First-principles data

formula	case	theory	remark	mean bond length ⟨r⟩ of the stretching bonds [Å]
clean Si(001)-2×1	band of the Si-H stretch of SiH bonded to three Si (one mode per cell) at the reacting site after the step SiHCl3(g) → SiCl3* + H* (at the two atoms of one dimer (bare Si and bare Si)), 2.4 nm² cell	rev-vdW-DF2	the product may have lower forms	1.505
a-SiO2 (4.1 OH/nm²)	band of the Si-O stretch of O bonded to Hf and Si (the lower in wavenumber of 2 such; one mode per cell) at the reacting site after the step O-H* + O-Hf(NEtMe)3* → (O)2Hf(NEtMe)2* + HNEtMe (earlier: Hf(NEtMe)4 binds at O-H and loses NEtMe as HNEtMe), in-plane cell area of 1.5 nm²	PBEsol	one small patch, and a learned potential made the glass; the product may have lower forms	1.623